Calculated properties

Compound; Symmetry; Case; Method; Remark; Site-averaged absolute magnetic moment [Bohr magnetons]; Maximum magnitude of the on-site magnetic moment [Bohr magnetons]
Ni3Al; Pm-3m; randomly placed Al atoms on Ni sites, 12.0 per 100 lattice sites, or 16% of the Ni sites, begun with parallel moments; r²SCAN on PBEsol geometries; "any ferromagnetism of this host is weak, and may not be real; this functional tends to overestimate metals' moments"; 0.00; 0.00